Computed values

Compound	Case	Theory	Remark	Result
amorphous In-Ga oxide (In:Ga = 1:5)	O atom (bonded to 1 In and 2 Ga; 3.10 Å from the defect) at an O vacancy holding one H (charge -1; as H on metal; the missing O was bonded to 1 In and 2 Ga; nearest metals Ga at 1.4 Å, Ga at 1.6 Å, In at 2.4 Å, Ga at 2.9 Å and Ga at 3.4 Å)	LAK on r2SCAN geometries	such values missed their lab check; a learned potential made the glass; metals trap two of the electrons, and in HSE06 such forms are almost never as stable as charge +1	C_Q(¹⁷O) 5.94 MHz
an extra Si atom in amorphous Mo2C	relaxed from the largest voids, mean over sites	RPBE on r2SCAN geometries	the same calculation in r2SCAN missed its lab check; a learned potential made the glass; other atoms move most in some hops; some hops don't start from their lowest state; single hops understate the barrier to diffusion	smallest single-jump activation barrier 1.05 eV; solution energy at the saddle point of the lowest-barrier hop, relative to bulk Si 1.53 eV
bare, unpassivated (001) surface of the monoclinic polymorph of HfO2	surface Hf atom (bonded to 5 O, and to O of the adsorbate; 0.8 Å below the adsorbate-free surface's top heavy atom) beside intact adsorbed CO2, coverage 0.95 per nm²	PBEsol ΔSCF on r2SCAN+rVV10 geometries	its lab check passed, but had no case like this; the surface is metastable, as it has a lower form; its calibration, in a metal, may not carry over; less sure for a transition metal in a compound	Hf 4f7/2 binding energy (referenced to the vacuum level of the adsorbate-free surface, calibrated to one measured line) 21.90 eV
Si0.5Ge0.5(100) with every Si–Ge dimer saturated by OH (on Si) and H (on Ge), adjacent dimers in a row oppositely oriented	Zr atom (in C11H24N3Zr; bonded to 3 N and 5 C, and to O of the surface) of reacted ZrCp(NMe2)3 (turned into C11H24N3Zr (with H from the slab, on O)), coverage 0.82 per nm²	HSE06 ΔSCF on r2SCAN+rVV10 geometries	not checked against measurements; one random arrangement of the alloy; other products may be lower; less sure, as electrons probably drifted into a level that the hole pulls down; less sure for a transition metal in a compound	core-electron binding-energy shift, Zr 3d5/2, relative to Zr bonded to 3 N and 5 C in ZrCp(NMe2)3 gas -0.26 eV